* Si₂CN₄ (space group Aea2), substitutional Mo on the Si site: r2SCAN with HSE06 band edges highest stable charge 2 e
* hexagonal MoTe₂, substitutional Sn on the Mo site: r2SCAN+rVV10 with HSE06 band edges highest stable charge 1 e
* galena (PbS) (space group Fm3̄m), substitutional Cr on the Pb site: r2SCAN+rVV10 with HSE06 band edges (remark: a further charge may be stable; this method missed its lab check) highest stable charge 1 e, lowest stable charge 0.00 e
* indium aluminum phosphide InAlP₂ (space group P4̄m2), substitutional C on the P site: HSE06 (remark: not checked against measurements) highest stable charge 0.00 e, lowest stable charge -1 e
* rhombohedral AlLaO₃ (space group R3̄c), substitutional Pt on the La site: r2SCAN with HSE06 band edges (remark: a further charge may be stable) highest stable charge 3 e, lowest stable charge -3 e
* magnesium zinc oxide MgZnO₂ (space group Pmc2₁), Ag in an interstitial position, ordered phase of the alloy: r2SCAN with HSE06 band edges (remark: a lower state may be missing) highest stable charge 2 e, lowest stable charge 0.00 e
* Al4Sb3As (space group P-43m), B on Sb's site, an ordered alloy: HSE06 (remark: a further charge may be stable) highest stable charge 0.00 e, lowest stable charge -2 e
* inverse spinel SnZn₂O₄ (space group P4₁22), Ti in an interstitial position: r2SCAN with HSE06 band edges (remark: a lower state may be missing; the guest may have taken a host atom's site; a further charge may be stable) highest stable charge 4 e
* Zn₄SeS₃ (space group P4̄3m), Mn in an interstitial position, ordered phase of the alloy: r2SCAN with HSE06 band edges (remark: a lower state may be missing) highest stable charge 2 e
* magnesium zinc selenide MgZn₃Se₄ (space group P4̄3m), O in an interstitial position, ordered phase of the alloy: r2SCAN with HSE06 band edges (remark: a lower state may be missing) highest stable charge 1 e, lowest stable charge -2 e
* monoclinic HfO₂, substitutional Ce on the Hf site: DD-RSH-CAM (remark: a further charge may be stable; not checked against measurements) highest stable charge 0.00 e, lowest stable charge -1 e
* indium nitride InN, Li in an interstitial position: DD-RSH-CAM (remark: a lower state may be missing; this method missed its lab check) highest stable charge 1 e, lowest stable charge 0.00 e
* cubic Sc₂O₃, Ta in an interstitial position: DD-RSH-CAM (remark: a lower state may be missing; this method missed its lab check) highest stable charge 5 e, lowest stable charge -1 e
* InAl3P4 (space group P-43m), S on P's site, an ordered alloy: r2SCAN with HSE06 band edges (remark: this method missed its lab check) highest stable charge 1 e, lowest stable charge 0.00 e
* lead zirconium oxide PbZrO₃ (space group Pbam), C in an interstitial position: HSE06 (remark: a lower state may be missing; this method missed its lab check) highest stable charge 4 e, lowest stable charge -2 e
* ScAl7N8 (space group Cm), C on N's site, an ordered alloy, on the 4b site with 3 Al + 1 Sc neighbours at a mean 1.91 Å: r2SCAN with HSE06 band edges (remark: a further charge may be stable; a charge may not be stable; the carriers may be the host's own; this method missed its lab check) highest stable charge 5 e
* macedonite (TiPbO₃), substitutional Pt on the Pb site: HSE06 (remark: a further charge may be stable; a charge may not be stable) highest stable charge 4 e
* BiSbTe₃ (space group P2/m), Cu in an interstitial position, ordered phase of the alloy: DD-RSH-CAM (remark: a lower state may be missing; this method missed its lab check) highest stable charge 1 e, lowest stable charge 0.00 e
* Ga7AlAs8 (space group F-43m), interstitial Si, an ordered alloy: r2SCAN with HSE06 band edges (remark: a further charge may be stable; a charge may not be stable; a lower state may be missing; the guest may have taken a host atom's site) highest stable charge 4 e
* Ge₄SeS₃ (space group P1̄), substitutional Sb on the Se site, ordered phase of the alloy: DD-RSH-CAM (remark: a charge may not be stable; a further charge may be stable; this method missed its lab check) highest stable charge 1 e
* magnesium cadmium telluride Mg₃CdTe₄ (space group P4̄3m), substitutional As on the Mg site, ordered phase of the alloy: r2SCAN+rVV10 with HSE06 band edges (remark: a further charge may be stable) highest stable charge 1 e
* argutite (GeO₂), substitutional K on the Ge site: DD-RSH-CAM (remark: a further charge may be stable) highest stable charge 3 e, lowest stable charge -3 e
* hafnon (HfSiO₄), substitutional Sc on the Hf site: HSE06 (remark: a lower state may be missing; a further charge may be stable; not checked against measurements) highest stable charge 1 e, lowest stable charge -1 e
* stibnite Sb₂S₃, substitutional Ge on the Sb site, 4c site, 5-fold coordinated by sulfur, average site–S distance 2.70 Å: DD-RSH-CAM (remark: this method missed its lab check) highest stable charge 1 e, lowest stable charge -1 e
* wurtzite BeO (space group P63mc), interstitial Pd: HSE06 (remark: a further charge may be stable; a lower state may be missing; this method missed its lab check) highest stable charge 4 e, lowest stable charge -4 e
* gallium antimonide GaSb, substitutional K on the Ga site: DD-RSH-CAM (remark: a further charge may be stable) highest stable charge 0.00 e, lowest stable charge -2 e
* rutile TiO2 (space group P42/mnm), Co on Ti's site: r2SCAN with HSE06 band edges (remark: this method missed its lab check) highest stable charge 1 e, lowest stable charge -3 e
* B-Nb2O5 (space group C2/c), interstitial Co: r2SCAN with HSE06 band edges (remark: a lower state may be missing; the carriers may be the host's own; a charge may not be stable; a further charge may be stable) highest stable charge 7 e
* YAG (Al₅Y₃O₁₂) (space group Ia3̄d), substitutional As on the O site: DD-RSH-CAM (remark: the carriers may be the host's own; a charge may not be stable; a further charge may be stable; this method missed its lab check) highest stable charge 7 e
* Ge₄Se₃S (space group P1̄), substitutional Br on the S site, ordered phase of the alloy: DD-RSH-CAM (remark: a further charge may be stable; this method missed its lab check) highest stable charge 1 e, lowest stable charge 0.00 e
* gallium aluminum phosphide Ga₃AlP₄ (space group P4̄3m), substitutional Au on the Al site, ordered phase of the alloy: DD-RSH-CAM highest stable charge 1 e, lowest stable charge -2 e
* Al₈SbAs₇ (space group F4̄3m), substitutional Br on the Sb site, ordered phase of the alloy: r2SCAN with HSE06 band edges (remark: a further charge may be stable) highest stable charge 2 e, lowest stable charge 0.00 e